{"compound": "rutile cobaltous fluoride", "method": "v2-sregTM", "magnetic moment [μ_B/atom]": 1.0}
{"compound": "SnHgSrBa", "space_group": "P4/mmm", "system": "2 + 2 superlattice", "method": "HSE06", "electronic density of states near the Fermi level (within about 0.4 eV) [states/eV per atom]": 0.342}